Compound; Case; Functional; Remark; WF of the uncoated surface [eV]
pristine (111) facet of Ir; ordered monolayer of the amine C18H39N (R-NH2 → RNH2*, R = octadecyl), 5.24 molecules per square nanometre, with 1 in the computational cell; optB88-vdW on rev-vdW-DF2 geometries; "not checked against measurements; noisy by about 0.05 eV"; 5.77